Computed values

crystal, system, method, remark, carbon–hydrogen bond length [Å], C–C(surface) bond distance [Å], height above the topmost non-hydrogen atom of the adsorbate-free surface [Å]
OCH3-functionalized α-cristobalite SiO2(101) (4.9 groups/nm²), "C atom (in CH3; bonded to 3 H, and to C of the surface) of reacted AlMe3 (split into C2H6Al (on O) and C2H6 (with CH3 from the slab, with no bond to the surface)), coverage 0.61 × 10¹⁴ cm⁻²", r²SCAN+rVV10, other products may be lower, 1.09, 1.52, 0.9